Compound	Symmetry	Case	Functional	Magnetic-ion contribution to the states at the poorer edge of the DMFT gap (0 if there is no gap or a wide band sets it) [%]
Ti3Cr3SbAs2	No. 189	double counting: fixed, kelvin: 600	PBEsol+DMFT at 600 K with a fixed double counting	0.0